compound & space group & theory & result \\
\hline
Zr2Ti3N5 & C2/m & SevenNet-l3i5 (machine-learned potential) & frequency of the lowest Γ-point optical mode (negative values denote imaginary frequencies) 146.3 1/cm \\
SnPbSi$_2$Ge$_4$ & I-4, No. 82 & GGA-PBEsol & formation energy from the elements 0.1 eV atom⁻¹ \\